DFT results

9R diamond (C) by r2SCAN meta-GGA => energy of formation 0.13 eV per atom [measured: C (diamond, Fd-3m): formation enthalpy 1.895 kJ/mol (298 K, relative to graphite)]
rhombohedral HfAl4C4 (space group R-3m, No. 166) by r2SCAN meta-GGA => energy of formation -0.39 eV per atom
monoclinic RbAsS2 (space group C2/c, No. 15) by r2SCAN+rVV10 => energy of formation -0.73 eV per atom
rhombohedral Tl2PbCr2O8 (space group R-3m, No. 166) by r2SCAN+rVV10 => energy of formation -1.69 eV per atom